DFT results

Formula	Symmetry	System	Method	Largest atomic spin magnetic moment [Bohr magnetons]
RbMgCrCl6	P312	on the lattice of RbMgCrBr6	LDA	2.728